Calculated properties

| Formula | Space group | System | Method | Remark | Result | lab value |
|---|---|---|---|---|---|---|
| HfIrAl2(0 1 0) | Cmcm | t_film = 4.8 Å | rev-vdW-DF2 | - | WF 4.4 eV | - |
| GeBi2Te4 | R-3m | P substituting for Bi, 1 in 8 | evGW0@r2SCAN | - | computed widest gap in the density of states around E_F 0.727 eV; computed energy of the lowest unoccupied state relative to the highest occupied state 0.727 eV | undoped GeBi2Te4 (R-3m): band gap 0.2 eV (0 K) |
| Y2ScCu3 | P4/mmm | neutral Sc vacancy (V_{Sc}), 24-atom supercell | HSE06 | - | D(E) averaged from about 0.4 eV below to about 0.4 eV above E_F 0.598 states/eV per atom | - |
| TeAsI | C2/m | substitutional P impurity at the As site (P_{As}), 1 of 12 replaced | r2SCAN+D4 | doubtful: it includes the strain energy of another functional's geometry | energy of substitution 0.5 eV | - |